Simulation summary

Compound & Symmetry & Case & Theory & m$_{e}$* [m0] \\
\hline
In5GaAs2P4 & P1 & -2% uniaxial strain along [010] & DFT-PBEsol & 0.04 \\